DFT (r2SCAN) run on tetragonal BaRhPtGe2 (space group I-4m2) finished: closest Pt–Ge contact distance = 2.47 Å, closest Rh–Ge contact distance = 2.47 Å, closest Ba–Ge contact distance = 3.46 Å
DFT (r2SCAN) run on rhombohedral Tl2Ti(IO3)6 (space group R-3) finished: Bader volume averaged over Tl sites = 28.1 Å3, Bader volume averaged over Ti sites = 6.9 Å3, Bader volume averaged over I sites = 16.5 Å3, Bader volume averaged over O sites = 15.1 Å3
DFT (r2SCAN) run on cubic TiAl28 (space group I-43m) finished: Bader volume averaged over Ti sites = 12.6 Å3, Bader volume averaged over Al sites = 16.4 Å3
r²SCAN+rVV10 run on cubic La3PI3 (space group I4_132) finished: absorption cross section per unit volume of a small sphere in water from 400 to 700 nm = 15 μm²/μm³, absorption cross section per unit volume of a small sphere in water from 700 to 1350 nm = 18 μm²/μm³
DFT (r2SCAN) run on trigonal ScInWO6 (space group P-31c) finished: Bader volume averaged over Sc sites = 8.3 Å3, Bader volume averaged over In sites = 11.9 Å3, Bader volume averaged over W sites = 8.5 Å3, Bader volume averaged over O sites = 13.1 Å3
DFT (r2SCAN) run on tetragonal SrCu12 (space group I4/mmm) finished: 450 nm reflectance = 56 %, 550 nm reflectance = 61 %, 633 nm reflectance = 68 %, 650 nm reflectance = 69 %
r²SCAN+rVV10 run on Ca3CdBr6Cl2 (space group C2/m) finished: energy above the convex hull = 25 meV/atom, energy of cohesion = 3.71 eV per atom, density ρ = 3.62 g/cm3
DFT (r2SCAN) run on Sr4IrO6 (space group R-3c) finished: Bader volume averaged over Sr sites = 16.5 Å3, Bader volume averaged over Ir sites = 12.0 Å3, Bader volume averaged over O sites = 14.1 Å3